Simulation summary

Compound & Symmetry & System & Functional & Result \\
\hline
ruthenium & P6₃/mmc, hexagonal & interstitial-interstitial H–O complex, 96-site supercell, 2.05 Å apart, sharing no host neighbours, H beside 3 Ru, O beside 4 Ru & r²SCAN & relaxation volume difference ΔΩ_rel (pair minus sum of isolated defects) 0.2 Å3; maximum host-atom displacement 0.38 Å; q_Bader(H) -0.20 e; shortest hydrogen-ruthenium distance 1.76 Å; q_Bader(O) -0.96 e; shortest oxygen-ruthenium distance 1.89 Å \\
Cu & Fm-3m & Mn-Mn pair (Mn on Cu's site), 108-site supercell, 2.58 Å apart, on lattice sites 2.53 Å apart, sharing 4 host neighbours, antiparallel moments & r²SCAN & relaxation volume difference ΔΩ_rel (pair minus sum of isolated defects) -0.5 Å3; maximum host-atom displacement 0.05 Å; q_Bader(Mn) 0.66 e; shortest manganese-copper distance 2.55 Å; off-centre shift of manganese relative to its lattice site 0.02 Å \\
Rh & Fm-3m & Cl-O pair (Cl on Rh's site and interstitial O), 108-site supercell, 2.30 Å apart, sharing no host neighbours, O beside 3 Rh & r²SCAN & relaxation volume difference ΔΩ_rel (pair minus sum of isolated defects) -1.4 Å3; maximum host-atom displacement 0.23 Å; q_Bader(Cl) -0.32 e; shortest chlorine-rhodium distance 2.28 Å; off-centre shift of chlorine relative to its lattice site 0.68 Å; q_Bader(O) -0.81 e \\